DFT results

With r2SCAN+rVV10, we obtain for (1-ethyl-1,4-cyclohexadiene)(ethylbenzene)ruthenium adsorbed on a full inhibitor layer of butanal (bound by butanal → C4H7O* + ½ H2; 5.6 per nm²), less one molecule per cell, on bare TiN(100) (1.78 nm² cell) a d_min(C_molecule–H_inhibitor) of 2.63 Å, a height of the precursor Ru atom above the topmost heavy atom of the undisturbed layer of 1.5 Å and a net Bader charge of the adsorbed molecule of 0.01 e.

With r2SCAN+rVV10, we obtain for tricarbonyl(cycloheptatriene)molybdenum adsorbed on a full inhibitor layer of (dimethylamino)trimethylsilane (bound by SiMe3(NMe2) → SiC5H14N* + ½ H2; 2.0 per nm²) on bare (110) face of tungsten (slab cell with a surface area of 1.48 nm²) a d_min(C_molecule–H_inhibitor) of 2.54 Å, a height of the precursor Mo atom above the topmost heavy atom of the undisturbed layer of 2.0 Å and a net Bader charge of the adsorbed molecule of -0.08 e.

Calculations on (cyclopentadienyl)tris(dimethylamido)hafnium adsorbed on a full inhibitor layer of butyltrihydroxysilane (bound by Si(nBu)(OH)3 + OH* → SiC4H11O3* + H2O; 4.2 per nm²), less one molecule per cell, on a-HfO2 (6.7 OH/nm²) (slab cell with a surface area of 1.19 nm²) with r2SCAN+rVV10 (remark: one patch of a glass that a learned potential made; the reference layer relaxed to a lower form) yield a d_min(C_molecule–H_inhibitor) of 2.31 Å, a height of the precursor Hf atom above the topmost heavy atom of the undisturbed layer of 1.3 Å and a net Bader charge of the adsorbed molecule of 0.02 e.

Calculations on bis(ethylcyclopentadienyl)ruthenium adsorbed on a full inhibitor layer of 1-hexyne (bound by BuCCH → C6H9* + ½ H2; 6.1 per nm²) on bare Cu(111) (1.48 nm² cell) with r2SCAN+rVV10 yield a d_min(C_molecule–H_inhibitor) of 2.65 Å, a height of the precursor Ru atom above the topmost heavy atom of the undisturbed layer of 4.7 Å and a net Bader charge of the adsorbed molecule of 0.00 e.